Computed values

## orthorhombic LaAlO3 (lanthanum aluminum oxide) (No. 74), -3% equibiaxial strain in (001), other strain components zero
PBEsol results
CBM effective mass: 0.58 m_0

## tetragonal Ba2SrTi3O9 (barium strontium titanium oxide) (No. 123), uniaxial [100] strain of -4.5%
PBEsol results
CBM effective mass: 0.57 m_0

## rhombohedral ordered Mg0.4Zn0.6S (No. 160)
PBE results
CBM effective mass: 0.20 m_0

## trigonal SSeSn (No. 156), at the lattice parameters of GeSSe
PBE+D3(BJ) results
remark: doubtful: the gap is so narrow that the bands may be inverted
CBM effective mass: 0.24 m_0

## monoclinic As2Cl2LaV (No. 6)
PBE+D3(BJ) results
CBM effective mass: 0.60 m_0

## monoclinic ordered SnSe1.25S0.75 (No. 8), uniaxial [001] strain of +1.5%
PBE+D3(BJ) results
remark: doubtful
CBM effective mass: 0.44 m_0

## monoclinic Ge3N8Si2Sn (No. 6)
mBJ results
CBM effective mass: 0.36 m_0

## K2AgAlCl6 (Fm-3m), +1.6% biaxial strain in the (001) plane, other dimensions held
PBEsol results
CBM effective mass: 0.31 m_0

## monoclinic Li2AgBr3 (lithium silver bromide) (No. 12)
BLYP results
CBM effective mass: 0.33 m_0

## Pb4S3Te (Cm)
PBE results
remark: doubtful
CBM effective mass: 0.44 m_0

## trigonal ScYGaN3 (scandium yttrium gallium nitride) (No. 156)
PBE results
CBM effective mass: 0.37 m_0

## tetragonal SrCaTi2O6 (strontium calcium titanium oxide) (No. 121)
PBEsol results
remark: doubtful
CBM effective mass: 0.83 m_0